DFT results

## Cs2CuScBr6 (cesium copper scandium bromide) [Fm-3m, No. 225]
DFT (r2SCAN) results
enthalpy of formation: -1.7 eV per atom

## ZrVO3(PO4) [P-3, No. 147]
DFT (r2SCAN) results
enthalpy of formation: -2.9 eV per atom

## intermetallic ScRh4In3 [Im-3m, No. 229]
DFT (r2SCAN) results
enthalpy of formation: -0.7 eV per atom

## Re2TcB4C [P-6m2, No. 187]
DFT (r2SCAN) results
enthalpy of formation: -0.3 eV per atom

## ZnGa2AsP2H3Se [Cmc2_1, No. 36]
hybrid DFT (HSE06) results
enthalpy of formation: -0.3 eV per atom

## intermetallic Li3Mg3GaPb2 [P-62m, No. 189]
DFT (r2SCAN) results
enthalpy of formation: -0.3 eV per atom

## Na2Tl2SiSe4 [P2_1, No. 4]
r²SCAN+rVV10 results
enthalpy of formation: -0.8 eV per atom

## PbBi2Si2O8 [R-3m, No. 166]
r²SCAN+rVV10 results
enthalpy of formation: -2.1 eV per atom